DFT results

| compound | space group | method | DOS near E_F (about ±0.2 eV) [states/eV per atom] |
|---|---|---|---|
| CdSnSe2 | P4/mmm, tetragonal | PBEsol | 0.201 |